Simulation summary

Compound; Symmetry; System; Method; Remark; Result
cotunnite-type CaH2; Pnma; V_{Ca} defect; HSE06; -; "(0/2+) charge transition level above the VBM 1.71 eV; (0/2+) charge transition level below the CBM 2.34 eV; (2−/0) charge transition level above the VBM 2.40 eV; (2−/0) charge transition level below the CBM 1.65 eV"
ZrO2; P42/nmc; Zn_{i} defect; r²SCAN with HSE06 band edges; further charges may be stable; "(0/2+) charge transition level above the VBM 4.93 eV; (0/2+) charge transition level below the CBM 0.78 eV"
CaIrO3-type MgGeO3; -; O_{i} defect; r²SCAN with HSE06 band edges; -; "(0/+) charge transition level above the VBM 1.46 eV; (0/+) charge transition level below the CBM 3.27 eV; (2−/0) charge transition level above the VBM 4.30 eV; (2−/0) charge transition level below the CBM 0.43 eV"
ordered Hg0.25Cd0.75Te; I-42m; Fe_{Cd} defect, 2b position, fractional coordinates 0, 0, 0.5; r²SCAN+rVV10 with HSE06 band edges; -; "(0/+) charge transition level above the VBM 0.34 eV; (0/+) charge transition level below the CBM 0.81 eV"
ScAl7N8; Cm; N on Al's site, site 2a at 0.51 0 0.01; HSE06; -; "(+/2+) charge transition level above the VBM 1.42 eV; (+/2+) charge transition level below the CBM 3.96 eV; (0/+) charge transition level above the VBM 1.45 eV; (0/+) charge transition level below the CBM 3.93 eV; (−/0) charge transition level above the VBM 2.72 eV; (−/0) charge transition level below the CBM 2.66 eV"
orthorhombic Sb2Se3; -; Co_{Sb} defect, 4c site (0.36, 0.25, 0.96); r²SCAN+rVV10 with HSE06 band edges; -; "(0/+) charge transition level above the VBM 0.11 eV; (0/+) charge transition level below the CBM 1.29 eV; (−/0) charge transition level above the VBM 0.46 eV; (−/0) charge transition level below the CBM 0.95 eV; (2−/−) charge transition level above the VBM 1.35 eV; (2−/−) charge transition level below the CBM 0.06 eV"
SnAu3P7; P21/m; V_{Au} defect, Wyckoff 2e, x = 0.07, y = 0.25, z = 0.32; HSE06; -; "(−/0) charge transition level above the VBM 0.02 eV; (−/0) charge transition level below the CBM 0.46 eV"
MgAs2; I4122; Te_{As} defect; HSE06; -; "(0/+) charge transition level above the VBM 1.47 eV; (0/+) charge transition level below the CBM 0.01 eV"
Ga7BN8; Cm; Tm-for-Ga substitution, site multiplicity 4, Wyckoff letter b, coordinates 0.34, 0.24, 0.17; r²SCAN with HSE06 band edges; "further charges may be stable; 4f levels left out"; "(0/2+) charge transition level above the VBM 0.27 eV; (0/2+) charge transition level below the CBM 3.13 eV"
LaKS2; R-3m; Tb_{La} defect; HSE06; 4f levels left out; "(0/2+) charge transition level above the VBM 0.39 eV; (0/2+) charge transition level below the CBM 3.09 eV"
CaSi2O5; P-1; Cl on O's site, site 2i at 0.07 0.2 0.39; DD-RSH-CAM; -; "(−/+) charge transition level above the VBM 6.40 eV; (−/+) charge transition level below the CBM 2.58 eV"
zircon-type HfSiO4; -; (Ti_{Hf} + V_{Hf}) complex; r2SCAN; "the host may rearrange around Ti_Hf–v_Hf(+2); the host may rearrange around Ti_Hf–v_Hf(+1)"; (+/2+) charge transition level above the VBM -0.01 eV
4H-SiC; -; (B_{Si} + F_{i}) complex; HSE06; B_Si–F_i can rearrange into a lower defect; "(2−/0) charge transition level above the VBM 2.21 eV; (2−/0) charge transition level below the CBM 0.93 eV"
orthorhombic Y2TiO5; Pnma; N on O's site, site 4c at 0.27 0.25 0.38; HSE06; further charges may be stable; "(2+/3+) charge transition level above the VBM 1.33 eV; (2+/3+) charge transition level below the CBM 3.86 eV; (+/2+) charge transition level above the VBM 1.70 eV; (+/2+) charge transition level below the CBM 3.48 eV; (0/+) charge transition level above the VBM 1.92 eV; (0/+) charge transition level below the CBM 3.27 eV"
ordered Cd0.5Zn0.5Te; I-42d; F_{Te} defect; r²SCAN+rVV10 with HSE06 band edges; -; "(−/+) charge transition level above the VBM 1.07 eV; (−/+) charge transition level below the CBM 0.81 eV"
ferroelectric orthorhombic HfO2; -; (Al_{Hf} + V_{O}) complex; r2SCAN; -; "(+/2+) charge transition level above the VBM 0.06 eV; (0/+) charge transition level above the VBM 3.25 eV; (−/0) charge transition level above the VBM 3.66 eV; (3−/−) charge transition level above the VBM 4.91 eV"
Hf3ZrO8; I-42m; O vacancy, site 8i at 0.25 0.25 0.35; r²SCAN with HSE06 band edges; further charges may be stable; "(0/2+) charge transition level above the VBM 4.56 eV; (0/2+) charge transition level below the CBM 1.59 eV"
X1 phase Y2SiO5; -; Si_{i} defect; HSE06; -; "(4−/3−) charge transition level above the VBM 5.93 eV; (4−/3−) charge transition level below the CBM 0.58 eV"
Mg4Sb2O9; P-3c1; Sb on Mg's site, site 4d at 1/3 2/3 0.02; HSE06; -; "(+/3+) charge transition level above the VBM 2.85 eV; (+/3+) charge transition level below the CBM 1.97 eV"
AlInTe3; Cc; Te_{Al} defect; HSE06; -; "(0/+) charge transition level above the VBM 0.37 eV; (0/+) charge transition level below the CBM 1.24 eV; (−/0) charge transition level above the VBM 0.60 eV; (−/0) charge transition level below the CBM 1.01 eV; (3−/−) charge transition level above the VBM 1.54 eV; (3−/−) charge transition level below the CBM 0.07 eV"
stannite-type SnMgCu2S4; -; substitutional vanadium impurity at the tin site; r²SCAN with HSE06 band edges; -; "(0/+) charge transition level above the VBM 0.49 eV; (0/+) charge transition level below the CBM 0.98 eV; (−/0) charge transition level above the VBM 1.14 eV; (−/0) charge transition level below the CBM 0.34 eV"
CdAg2SiTe2Se2; C2; H_{i} defect; r²SCAN+rVV10 with HSE06 band edges; -; "(−/+) charge transition level above the VBM 0.67 eV; (−/+) charge transition level below the CBM 0.66 eV"
PbBaF6; R-3; Al_{Pb} defect; DD-RSH-CAM; further charges may be stable; "(−/0) charge transition level above the VBM 4.00 eV; (−/0) charge transition level below the CBM 4.47 eV"
Cd2BeO3; Cmc21; F on O's site, site 8b at 0.14 0.19 0.55; HSE06; further charges may be stable; "(0/+) charge transition level above the VBM 2.12 eV; (0/+) charge transition level below the CBM 0.03 eV"
alpha-quartz SiO2; P3221; (As_{Si} + H_{i}) complex; PBE0; -; (2−/0) charge transition level above the VBM 7.37 eV
Sn2ZnCdCu4S8; P-42m; Zn_{Cu} defect; r²SCAN with HSE06 band edges; -; "(0/+) charge transition level above the VBM 1.12 eV; (0/+) charge transition level below the CBM 0.01 eV"
sulvanite-type Cu3VTe4; P-43m; interstitial Cu; r²SCAN+rVV10 with HSE06 band edges; -; "(0/+) charge transition level above the VBM 0.70 eV; (0/+) charge transition level below the CBM 0.39 eV"
Sc2CaO4; Cmcm; Ca_{i} defect; r²SCAN with HSE06 band edges; further charges may be stable; "(+/2+) charge transition level above the VBM 4.37 eV; (+/2+) charge transition level below the CBM 0.12 eV; (0/+) charge transition level above the VBM 4.46 eV; (0/+) charge transition level below the CBM 0.03 eV"
2H-MoS2; P63/mmc; V_{Mo} defect; r²SCAN+rVV10 with HSE06 band edges; The perfect crystal gains by a distortion that a defect or a carrier set off in another calculation, so it is probably unstable at 0 K, and these numbers are for the undistorted form; "(3−/2−) charge transition level above the VBM 1.43 eV; (3−/2−) charge transition level below the CBM 0.01 eV"
GaBiTeO6; P312; Sn_{Bi} defect; r²SCAN with HSE06 band edges; further charges may be stable; "(−/+) charge transition level above the VBM 2.03 eV; (−/+) charge transition level below the CBM 1.56 eV"
MgGeN2; Cm; Mg_{Ge} defect, site at 0.75 0 0.27, multiplicity 2, Wyckoff letter a; r²SCAN with HSE06 band edges; further charges may be stable; "(2−/−) charge transition level above the VBM 1.08 eV; (2−/−) charge transition level below the CBM 1.68 eV"
GeSiSe3; C2/m; N on Se's site, site 4i at 0.15 0 0.59; HSE06; -; "(−/0) charge transition level above the VBM 0.11 eV; (−/0) charge transition level below the CBM 1.43 eV"